Computed values

hafnium zirconium carbide (Hf₂ZrC₃) (Immm), (001)-oriented surface, t_film = 14.7 Å / PBE / work function φ 3.57 eV
MnCuZn₂ intermetallic (P4/mmm), (110)-oriented surface, t_film = 7.7 Å / PBE / work function φ 4.31 eV
TiMo (Cmmm), (010) surface, 13.9 Å film / revPBE / work function φ 4.00 eV
HfZr2N3 (P-3m1), (10-10) surface, 8.3 Å film / PBEsol / work function φ 3.79 eV
PdNiSi2 (Pmn21), (100) surface, 6.8 Å film / PBE / work function φ 4.61 eV
(110) NiCoGeSi surface (Pmm2), t_film = 8.9 Å / LDA / work function φ 4.90 eV
(100) alpha-ThSi2-type LaSi₂ surface (I4₁/amd), t_film = 4.3 Å / LDA / work function φ 3.21 eV
(010) Hf₂CN surface (C2/m), t_film = 8.1 Å / PBE / work function φ 3.20 eV